Calculated properties

belloite (Cu(OH)Cl) | HSE | maximum absolute local magnetic moment on Cu (atomic-sphere integration) 0.75 Bohr magnetons
KFeCl3 (Pnma) | HSE | maximum absolute local magnetic moment on Fe (atomic-sphere integration) 3.58 Bohr magnetons [experimental value: ordered moment = 4.1 μB (for Fe, 4.2 K, neutron diffraction)]
Mn3In2Sb3O14 (C2/m, no. 12) | HSE | maximum absolute local magnetic moment on Mn (atomic-sphere integration) 4.42 Bohr magnetons
Fe2OF3 (Amm2, no. 38) | HSE | maximum absolute local magnetic moment on Fe (atomic-sphere integration) 3.97 Bohr magnetons | maximum absolute local magnetic moment on O (atomic-sphere integration) 0.27 Bohr magnetons
Ba2PrWO6 (C2/m) | HSE (remark: 4f moments left out) | maximum absolute local magnetic moment on W (atomic-sphere integration) 0.40 Bohr magnetons
Ti6CCl12 (P1) | HSE | maximum absolute local magnetic moment on Ti (atomic-sphere integration) 0.84 Bohr magnetons
Na2GeOsO6 (P1, no. 1) | HSE | maximum absolute local magnetic moment on Os (atomic-sphere integration) 0.85 Bohr magnetons | maximum absolute local magnetic moment on O (atomic-sphere integration) 0.12 Bohr magnetons
PaOCl (R-3m) | HSE | maximum absolute local magnetic moment on Pa (atomic-sphere integration) 0.79 Bohr magnetons
BiFeSbO6 (P-3, no. 147) | HSE | maximum absolute local magnetic moment on Fe (atomic-sphere integration) 3.98 Bohr magnetons | maximum absolute local magnetic moment on O (atomic-sphere integration) 0.12 Bohr magnetons
NiCo3(PO4)4 (Pm, no. 6) | HSE | maximum absolute local magnetic moment on Co (atomic-sphere integration) 3.07 Bohr magnetons | maximum absolute local magnetic moment on Ni (atomic-sphere integration) 1.04 Bohr magnetons | maximum absolute local magnetic moment on O (atomic-sphere integration) 0.15 Bohr magnetons
calcium copper magnesium oxide (CaCuMg14O16) (Pmmm, no. 47) | HSE | maximum absolute local magnetic moment on Cu (atomic-sphere integration) 0.74 Bohr magnetons
KCaNiCl6 (C2) | HSE | maximum absolute local magnetic moment on Ni (atomic-sphere integration) 1.04 Bohr magnetons
thallium nickel indium fluoride (Tl2NiInF6) (Fm-3m, no. 225) | HSE | maximum absolute local magnetic moment on Ni (atomic-sphere integration) 1.70 Bohr magnetons | maximum absolute local magnetic moment on In (atomic-sphere integration) 0.18 Bohr magnetons
strontium chromium fluoride (SrCrF5) (C2/c, no. 15) | HSE | maximum absolute local magnetic moment on Cr (atomic-sphere integration) 2.40 Bohr magnetons
cobalt titanium tungsten oxide (CoTiWO6) (P-31c, no. 163) | HSE | maximum absolute local magnetic moment on Co (atomic-sphere integration) 2.67 Bohr magnetons
sodium uranium chloride (Na3UCl7) (P1, no. 1) | HSE | maximum absolute local magnetic moment on U (atomic-sphere integration) 1.87 Bohr magnetons